{"compound": "ordered Cd0.5Hg0.5S", "space_group": "Cm, monoclinic", "system": "-0.5% uniaxial strain along [100]", "method": "GLLB-SC", "calculated smallest direct gap [eV]": 1.113}